Computed values

With PBEsol, we obtain for Li₂InSn (space group Fm-3m, No. 225) a lowest zone-centre optic mode frequency (negative when imaginary) of 80.24 cm-1.